First-principles data

formula, space group, functional, "electrons per atom (filled shells, La 5d)", "band centre from the Fermi level (filled shells, La 5d) [eV]", "electrons per atom (filled shells, La 4f)", "band centre from the Fermi level (filled shells, La 4f) [eV]", "electrons per atom (filled shells, Sn 5s)", "band centre from the Fermi level (filled shells, Sn 5s) [eV]"
La₈SnBi₅, "I4̄, no. 82", r²SCAN+rVV10, 2.1, -1.98, 0.1, -1.55, 1.3, -7.05